We ran PBE on ScTi4TaGa8 (C2/m) (-2% uniaxial strain along [001]) and found that its DOS near E_F (about ±0.4 eV) is 0.672 states/eV per atom, its E_strain is 3.364 meV/atom and its uniaxial stress (tension positive) is -3.135 GPa.